| Crystal | Symmetry | Functional | Result |
|---|---|---|---|
| Cr₃Nb(PO₄)₆ | No. 146 | r²SCAN+U | EFG Vzz (Nb) 1.15 ×10²¹ V/m²; EFG asymmetry parameter η at the Nb site 0.00; abs(CQ) for Nb 8.88 MHz; highest zero-field quadrupole resonance frequency of the Nb nuclei 1.48 MHz |
| ZnZr4N2S | P-6m2 | r2SCAN | EFG Vzz (Zn) -11.5 ×10²¹ V/m²; EFG asymmetry parameter η at the Zn site 0.00; abs(CQ) for Zn 33.8 MHz; highest zero-field quadrupole resonance frequency of the Zn nuclei 10.1 MHz; EFG Vzz (N) -0.01 ×10²¹ V/m²; EFG Vzz (S) 3.99 ×10²¹ V/m² |